B3LYP-D4/C-PCM gives the third transition state in the aqueous cleavage of the Si-O bond of Si(NH2)(OH)2-OSiH3 (a cluster model of silicon oxynitride) by HO2⁻ (keeping its O-O bond) (3 further explicit waters, etchant at 1 mol/L, associative path; at this point: Si-O forms) an internuclear distance of the scissile Si–O bond to the leaving group of 1.690 Å, an imaginary frequency magnitude of 117 cm⁻¹, an internuclear distance of the nascent Si–O bond of 2.627 Å and an angle between the forming bond and the leaving-group bond of 175 degrees.
ωB97X-D3(BJ) gives the transition state for the gas-phase ligand-exchange reaction Si(OCH3)4 + GeH4 → SiH(OCH3)3 + GeH3OCH3 (along the singlet reaction coordinate) an interatomic distance R(Si-O) of the cleaving bond of 1.80 Å, a Si–O Mayer BO (bond being broken) of 0.68, an interatomic distance R(Ge-H) of the cleaving bond of 1.89 Å, a Ge–H Mayer BO (bond being broken) of 0.34, a distance between the Si and H atoms of the bond being made of 1.64 Å and a Mayer bond order (MBO) of the Si–H bond being formed of 0.53.
ωB97X-D3(BJ) predicts that the reactant complex of the gas-phase ligand exchange Ti(CH3CH(CH3)O)4 + SiH2Cl2 → Ti(CH3CH(CH3)O)3Cl + SiH2ClOCH(CH3)2 (singlet) has a Si-O internuclear distance for the bond formed in going from reactants to products of 2.61 Å and a Si-O Mayer bond order (bond formed by the reaction) of 0.08.
B3LYP-D4/C-PCM predicts that the intermediate in the aqueous cleavage of the Si-O bond of Si(OH)2F-OH by HO2⁻ (keeping its O-O bond) (3 further explicit waters, etchant at 1 mol/L, associative path; at this point: adduct) has an internuclear distance of the scissile Si–O bond to the leaving group of 1.680 Å.
B3LYP-D4/C-PCM predicts that the third transition state for neutral hydrolysis of the Si-O bond of SiF3-OSiH3, a cluster model of SiO2, in pure water (4 further explicit waters, in pure water, associative path; at this point: Si-O breaks and H transfer) has an internuclear distance of the scissile Si–O bond to the leaving group of 2.474 Å and an imaginary frequency magnitude of 88 cm⁻¹.
B3LYP-D4/C-PCM predicts that the second intermediate in the aqueous cleavage of the Si-O bond of SiH(SiH3)2-OH (a cluster model of silicon) by water (3 further explicit waters, in pure water, associative path; at this point: adduct) has an internuclear distance of the scissile Si–O bond to the leaving group of 1.835 Å.
B3LYP-D4/C-PCM predicts that the third transition state in the aqueous cleavage of the Si-O bond of Si-OH at a corner of the cage Si4O6, whose other corners bear H (a cluster model of SiO2) by OH⁻ (3 further explicit waters, etchant at 1 mol/L, associative path; at this point: Si-O breaks) has an internuclear distance of the scissile Si–O bond to the leaving group of 2.490 Å and an imaginary frequency magnitude of 73 cm⁻¹.
B3LYP-D4/C-PCM gives the first-formed intermediate in the aqueous reaction of H3PO4 with the SiO2 model cluster Si(OH)2F-OSiH3 that cleaves the silicon–oxygen bond (2 further explicit waters, etchant at 1 mol/L, associative path; at this point: adduct) an internuclear distance of the scissile Si–O bond to the leaving group of 1.647 Å.
B3LYP-D4/C-PCM predicts that the second transition state in the aqueous cleavage of the Si-O bond of Si(OH)3-OH by H3PO4 (2 further explicit waters, etchant at 1 mol/L, associative path; at this point: H transfer) has an internuclear distance of the scissile Si–O bond to the leaving group of 1.742 Å and an imaginary frequency magnitude of 426 cm⁻¹.
B3LYP-D4/C-PCM predicts that the first transition state in the aqueous cleavage of the Si-O bond of Si(OH)3-OHf(OH)3 (a cluster model of a silicate of Hf) by water (helped by H3PO4) (3 further explicit waters, etchant at 1 mol/L, associative path; at this point: Si-O forms and 2 H transfers) has an internuclear distance of the scissile Si–O bond to the leaving group of 1.679 Å, an imaginary frequency magnitude of 732 cm⁻¹, an internuclear distance of the nascent Si–O bond of 1.808 Å and an angle between the forming bond and the leaving-group bond of 93 degrees.
B3LYP-D4/C-PCM gives the second transition state in the aqueous cleavage of the Si-O bond of Si(OH)3-OSi(OSiH3)3 (a cluster model of SiO2) by acid hydrolysis with H3O⁺ (3 further explicit waters, etchant at 1 mol/L, associative path; at this point: Si-O breaks and H transfer) an internuclear distance of the scissile Si–O bond to the leaving group of 2.119 Å and an imaginary frequency magnitude of 313 cm⁻¹.
B3LYP-D4/C-PCM gives the third intermediate in the aqueous cleavage of the Si-O bond of Si(OSiH3)2F-OSiH3 (a cluster model of SiO2) by water (helped by F⁻) (3 further explicit waters, etchant at 1 mol/L, associative path; at this point: adduct) an internuclear distance of the scissile Si–O bond to the leaving group of 1.652 Å.